According to HSE06 ΔSCF on r²SCAN+rVV10 geometries, a surface Al atom (bonded to F and 4 O, and to O of the adsorbate; 1.7 Å below the adsorbate-free surface's top heavy atom) beside intact adsorbed iPrOH on amorphous Al2O3 bearing 7.2 fluorine atoms per square nanometer (surface coverage 0.90 nm⁻²) (remark: its lab check passed, but had no case like this; one small patch, and a learned potential made the glass; the surface is metastable, as it has a lower form) has a ΔEB(Al 2p3/2) relative to the substrate line of 0.64 eV.